First-principles data

amorphous InGaZnO4 (cooled at 270 K/ps), O atom (bonded to 1 In, 1 Ga and 1 Zn at 1.78 to 2.16 Å), defect-free, quenched sample 2 by r²SCAN with semicore states (remark: such values missed their lab check; a learned potential made the glass) => ¹⁷O quadrupolar coupling constant C_Q 4.55 MHz
amorphous oxide with a metal composition of In:Ga:Zn = 5:1:3, O atom (bonded to 2 In and 1 Ga; 1.57 Å from the defect) at interstitial H (charge -1; as a hydroxyl; nearest metals Zn at 2.5 Å, Zn at 2.6 Å, Zn at 2.6 Å, In at 2.9 Å and In at 2.9 Å) by LAK on r²SCAN geometries (remark: such values missed their lab check; a learned potential made the glass; metals trap two of the electrons, and in HSE06 such forms are almost never as stable as charge +1; includes a lasting rearrangement of the glass; the sign means little, as η is near 1) => ¹⁷O quadrupolar coupling constant C_Q -3.25 MHz